Simulation summary

1. ScBi2AlO6 (P21/c), (010) surface, 11.2 Å film: DFT-PBEsol electron affinity 3.3 eV
2. SnSSe, free-standing 2D crystal: DFT (r2SCAN) electron affinity 5.3 eV
3. Cs2CaI4 (I4/mmm), (100) surface, 15.1 Å film: r²SCAN+D3(BJ) electron affinity 1.5 eV
4. In2Ga3P5 (I-4m2), (100) slab, 5.9 Å film: HSEsol+SOC electron affinity 4.7 eV
5. AgZnVO4 (I-4), (100) slab, 10.1 Å film: HISS electron affinity 3.9 eV
6. SrP2 (P21/c), (001) surface, 8.9 Å film: DFT (r2SCAN) (remark: doubtful: the cells may differ in a second way, such as a distortion that only some of them made, so their differences needn't come from the stated change) electron affinity 2.9 eV
7. CdZnO2 (Pna21), (010) surface, 3.4 Å film: DFT (LDA) electron affinity 4.8 eV
8. ZrS2Br2, neutral S-on-Br antisite (SBr) in a sheet, 30-atom cell: DFT (r2SCAN) (remark: doubtful) electron affinity 5.8 eV
9. Sc2Se3, free-standing 2D crystal: HISS electron affinity 4.6 eV
10. Pb2CdSTe2 (P-3m1), (11-20) slab, 8.7 Å film: EV93 electron affinity 3.2 eV
11. AuSbS2 (P-1), (001) slab, 11.9 Å film: DFT (r2SCAN) electron affinity 4.4 eV
12. MgAgInSe3 (Cm), (010) slab, 8.5 Å film: TASK electron affinity 3.4 eV
13. SbSeCl (P3m1), sheet, 3 layers: HSE12 (remark: doubtful) electron affinity 4.2 eV
14. LiAgC2 (P-6m2), (11-20) slab, 9.4 Å film: optB88-vdW electron affinity 4.5 eV
15. Bi3InTe6 (Cmc2_1), (010) slab, 7.6 Å film: hybrid DFT (HSE06) electron affinity 4.2 eV
16. Al2CO (I-42d), (110) slab, 7.8 Å film: GAM electron affinity 3.7 eV